## ScInTe3 (40-1) [C2/m]
r²SCAN results
E_surf: 0.2 J/m²

## NbSe3 (100) [P21/m]
r2SCAN+rVV10 results
E_surf: 0.3 J/m²

## Nb2NiSi2 (11-2) [C2/m], non-spin-polarized
r²SCAN results
E_surf: 2.4 J/m²

## Li2SiSe3 [Cmc21], (010) surface
r²SCAN results
E_surf: 0.3 J/m²

## Hf2ZrGaC (010) [Cmcm]
r²SCAN results
E_surf: 2.1 J/m²

## Ba3Sc(CO3)F7 (221) [Cmcm]
r2SCAN+rVV10 results
E_surf: 0.6 J/m²

## Cu2MnTe3 [Imm2], (101) surface
r²SCAN results
E_surf: 0.3 J/m²

## Zr2PtSi2 (110) [Immm]
r²SCAN results
E_surf: 2.0 J/m²

## Fe7Ge3 (100) [C2/m]
r²SCAN results
E_surf: 1.4 J/m²

## Ga2SeS [P3m1], (10-13) surface
r2SCAN+rVV10 results
remark: perhaps lowered by a distortion
E_surf: 0.4 J/m²

## HfPdCu (001) [I4mm]
r²SCAN results
E_surf: 2.1 J/m²

## chalcopyrite BeGeAs2 (213)
r2SCAN+rVV10 results
remark: may be polar
E_surf: 1.2 J/m²